DFT results

With PET-OMAD-S+D3(BJ) (machine-learned potential), we obtain for Sb2Te2SeS (P-1) (remark: doubtful) a SbTeSe–SbTeS mixing energy (C2/m endmembers as reference) of 4.356 meV per atom.